orthorhombic BaPbZr2O6 (space group Amm2, orthorhombic), under 6 GPa by r²SCAN (remark: doubtful) => shortest distance from Pb to its first shell of neighbours 2.373 Å, longest distance from Pb to its first shell of neighbours 2.373 Å
cubic Li2InPb (space group Fm-3m, cubic), +3% equibiaxial strain in (001) by r²SCAN (remark: doubtful) => shortest distance from Pb to its first shell of neighbours 3.016 Å, longest distance from Pb to its first shell of neighbours 3.016 Å, strain normal to the (001) plane -3.043 %